Calculated properties

Pt3Si (C2/m), (001) surface, ending in 2 Pt over Pt and, on the other side, ending in Pt over Si; r2SCAN; mean surface energy γ 1.90 J m-2; average isotropic surface stress (positive = tensile) 2.5 N/m